Calculated properties

[rev-vdW-DF2 with spin-orbit coupling] Janus WSSe homobilayer with atomic sequence Se-W-S-S-W-Se and stacking sequence AbA BcB from bottom to top, compressed along the stacking direction at 1 GPa, stacking written bottom first, anions in caps (remark: not checked against measurements): energy splitting of the two highest occupied bands at K = 96 meV, atom-averaged electrostatic potential of the upper layer minus that of the lower layer = -88.2 mV
[rev-vdW-DF2 with spin-orbit coupling] a bilayer of MoSSe (Se-Mo-S from the bottom) on MoSSe (S-Mo-Se from the bottom) in AbA BcB stacking, at -4% biaxial strain, sites lettered from the bottom, anions in capitals (remark: not checked against measurements): energy splitting of the two highest occupied bands at K = 30 meV, atom-averaged electrostatic potential of the upper layer minus that of the lower layer = -19.6 mV